First-principles data

Crystal; Space group; Case; Method; Result
CdZn3Se2Te2; No. 25; Se-site Cl (Cl_Se) (next to 4 Zn), sublattice concentration 1/8; MACE-MPA-0+D3(BJ) (machine-learned potential); substitution energy 0.07 eV
GdCuCd; No. 157; -; DFT (PBEsol); "lattice constant a 7.345 Å; lattice constant c 3.932 Å"
YScAsTe; R3m; (11-20) surface, 6.0 Å film; HSEsol; computed band gap 0.00 eV
Ca2VO4; -; film with its surfaces parallel to the (010) planes, roughly 14 angstroms thick, using the ordered phase's crystallographic axes; DFT-LDA; electron affinity 2.47 eV